substitutional Zn at the In site with added H near the interface between amorphous Al₂O₃ and bixbyite In₂O₃(001), 3.9 Å deep in bixbyite-phase In₂O₃, relative to interface 1; HISS (remark: one site in one model; the same calculation in HSE06 missed its lab check); +2/0 transition level above the VBM of bixbyite In₂O₃: 1.00 eV